{"compound": "CuH₁₀C₁₀P₂O₂I", "space_group": "C2", "system": "CB electrons", "method": "r2SCAN+SOC", "thermopower at room temperature for a doping level of 1e+18 cm⁻³ [μV K⁻¹]": -668, "thermopower at room temperature for a doping level of 1e+19 cm⁻³ [μV K⁻¹]": -469, "thermopower at room temperature for a doping level of 1e+20 cm⁻³ [μV K⁻¹]": -271, "thermopower at room temperature for a doping level of 1e+21 cm⁻³ [μV K⁻¹]": -83}
{"compound": "Sr₂Sb₂O₂Se₃", "space_group": "C2/m", "system": "CB electrons", "method": "HSE06+SOC", "thermopower at room temperature for a doping level of 1e+18 cm⁻³ [μV K⁻¹]": -470, "thermopower at room temperature for a doping level of 1e+19 cm⁻³ [μV K⁻¹]": -280, "thermopower at room temperature for a doping level of 1e+20 cm⁻³ [μV K⁻¹]": -126, "thermopower at room temperature for a doping level of 1e+21 cm⁻³ [μV K⁻¹]": -35}
{"compound": "SrLaGa3O7", "space_group": "Cmm2", "system": "holes", "method": "r2SCAN+SOC", "thermopower at room temperature for a doping level of 1e+18 cm⁻³ [μV K⁻¹]": 622, "thermopower at room temperature for a doping level of 1e+19 cm⁻³ [μV K⁻¹]": 425, "thermopower at room temperature for a doping level of 1e+20 cm⁻³ [μV K⁻¹]": 238, "thermopower at room temperature for a doping level of 1e+21 cm⁻³ [μV K⁻¹]": 98}
{"compound": "Ba2CaBi2", "space_group": "Cmc21", "system": "holes", "method": "r2SCAN+SOC", "remark": "The undoped crystal's own electrons and holes change the coefficient by 10 μV/K or more up to 10¹⁸ per cm³ at 900 K, and the second set's often at heavier doping and lower temperature too. Those values hang on the gap, and on giving electrons and holes the same relaxation time. r2SCAN usually makes a gap too narrow. HSE06 gives these bands a gap of 0.95 eV", "thermopower at room temperature for a doping level of 1e+18 cm⁻³ [μV K⁻¹]": 485, "thermopower at room temperature for a doping level of 1e+19 cm⁻³ [μV K⁻¹]": 290, "thermopower at room temperature for a doping level of 1e+20 cm⁻³ [μV K⁻¹]": 118, "thermopower at room temperature for a doping level of 1e+21 cm⁻³ [μV K⁻¹]": 33}
{"compound": "YAlWO₆ (yttrium aluminum tungsten oxide)", "space_group": "P-31c", "system": "CB electrons", "method": "HSE06+SOC", "thermopower at room temperature for a doping level of 1e+18 cm⁻³ [μV K⁻¹]": -526, "thermopower at room temperature for a doping level of 1e+19 cm⁻³ [μV K⁻¹]": -330, "thermopower at room temperature for a doping level of 1e+20 cm⁻³ [μV K⁻¹]": -153, "thermopower at room temperature for a doping level of 1e+21 cm⁻³ [μV K⁻¹]": -70}
{"compound": "beta-PtO₂", "space_group": "Pnnm", "system": "holes", "method": "r2SCAN+SOC", "remark": "The undoped crystal's own electrons and holes change the coefficient by 10 μV/K or more up to 10¹⁸ per cm³ at 600 K and up to 10²⁰ at 900 K, and the second set's often at heavier doping and lower temperature too. Those values, of which some even have their sign reversed, hang on the gap, and on giving electrons and holes the same relaxation time. r2SCAN usually makes a gap too narrow. HSE06 gives these bands a gap of 2.04 eV", "thermopower at room temperature for a doping level of 1e+18 cm⁻³ [μV K⁻¹]": 716, "thermopower at room temperature for a doping level of 1e+19 cm⁻³ [μV K⁻¹]": 518, "thermopower at room temperature for a doping level of 1e+20 cm⁻³ [μV K⁻¹]": 324, "thermopower at room temperature for a doping level of 1e+21 cm⁻³ [μV K⁻¹]": 153}
{"compound": "Au₂AsP₂", "space_group": "C2/m", "system": "CB electrons", "method": "r2SCAN+SOC", "remark": "The undoped crystal's own electrons and holes change the coefficient by 10 μV/K or more up to 10¹⁹ per cm³ at 300 K, up to 10²⁰ at 600 K and up to 10²⁰ at 900 K, and the second set's often at heavier doping and lower temperature too. Those values hang on the overlap, and on giving electrons and holes the same relaxation time. r2SCAN can close a real gap. HSE06 gives these bands no gap", "thermopower at room temperature for a doping level of 1e+18 cm⁻³ [μV K⁻¹]": -4, "thermopower at room temperature for a doping level of 1e+19 cm⁻³ [μV K⁻¹]": -8, "thermopower at room temperature for a doping level of 1e+20 cm⁻³ [μV K⁻¹]": -29, "thermopower at room temperature for a doping level of 1e+21 cm⁻³ [μV K⁻¹]": -27}
{"compound": "m-ZrO₂", "system": "CB electrons", "method": "HSE06+SOC", "thermopower at room temperature for a doping level of 1e+18 cm⁻³ [μV K⁻¹]": -603, "thermopower at room temperature for a doping level of 1e+19 cm⁻³ [μV K⁻¹]": -405, "thermopower at room temperature for a doping level of 1e+20 cm⁻³ [μV K⁻¹]": -214, "thermopower at room temperature for a doping level of 1e+21 cm⁻³ [μV K⁻¹]": -69}
{"compound": "Hf₃Pt₄Bi₂Sb₂ (hafnium platinum bismuth antimonide)", "space_group": "I-42m", "system": "holes", "method": "HSE06+SOC", "thermopower at room temperature for a doping level of 1e+18 cm⁻³ [μV K⁻¹]": 516, "thermopower at room temperature for a doping level of 1e+19 cm⁻³ [μV K⁻¹]": 322, "thermopower at room temperature for a doping level of 1e+20 cm⁻³ [μV K⁻¹]": 151, "thermopower at room temperature for a doping level of 1e+21 cm⁻³ [μV K⁻¹]": 43}
{"compound": "Li3AuS2", "space_group": "Ibam", "system": "holes", "method": "r2SCAN+SOC", "thermopower at room temperature for a doping level of 1e+18 cm⁻³ [μV K⁻¹]": 459, "thermopower at room temperature for a doping level of 1e+19 cm⁻³ [μV K⁻¹]": 269, "thermopower at room temperature for a doping level of 1e+20 cm⁻³ [μV K⁻¹]": 129, "thermopower at room temperature for a doping level of 1e+21 cm⁻³ [μV K⁻¹]": 46}
{"compound": "orthorhombic antiperovskite Ca₃SiO", "space_group": "Pnma", "system": "CB electrons", "method": "r2SCAN+SOC", "remark": "The undoped crystal's own electrons and holes change the coefficient by 10 μV/K or more up to 10¹⁸ per cm³ at 600 K and up to 10¹⁹ at 900 K, and the second set's often at heavier doping and lower temperature too. Those values, of which some even have their sign reversed, hang on the gap, and on giving electrons and holes the same relaxation time. r2SCAN usually makes a gap too narrow. HSE06 gives these bands a gap of 0.62 eV", "thermopower at room temperature for a doping level of 1e+18 cm⁻³ [μV K⁻¹]": -349, "thermopower at room temperature for a doping level of 1e+19 cm⁻³ [μV K⁻¹]": -168, "thermopower at room temperature for a doping level of 1e+20 cm⁻³ [μV K⁻¹]": -58}
{"compound": "NaScCl₄ (sodium scandium chloride)", "space_group": "Pbcn", "system": "CB electrons", "method": "HSE06+SOC", "remark": "The electrons are so heavy that they may hop rather than move in bands, which the calculation assumes", "thermopower at room temperature for a doping level of 1e+18 cm⁻³ [μV K⁻¹]": -759, "thermopower at room temperature for a doping level of 1e+19 cm⁻³ [μV K⁻¹]": -560, "thermopower at room temperature for a doping level of 1e+20 cm⁻³ [μV K⁻¹]": -362, "thermopower at room temperature for a doping level of 1e+21 cm⁻³ [μV K⁻¹]": -165}